- Na₃Ce₂SmS₆ [C2/m, no. 12]: r2SCAN shifted to the HSE06 gap n(0) 2.07, electronic dielectric constant 4.28, n at 589 nm 2.13, long-wavelength birefringence 0.112, refractive-index anisotropy at 589 nm 0.132, Vd 20